DFT results

When Zr4Ag3Pd5Sn4 (space group P-43m) is calculated with optB88-vdW (remark: doubtful: it includes the strain energy of another functional's geometry), the energy of mixing from ZrPd2Sn and ZrAg2Sn in the Fm-3m structure is -23.78 meV/atom. When ZrAgPdSn (space group F-43m) is calculated with mBEEF (remark: doubtful), the energy of mixing from ZrPd2Sn and ZrAg2Sn in the Fm-3m structure is -31.45 meV/atom.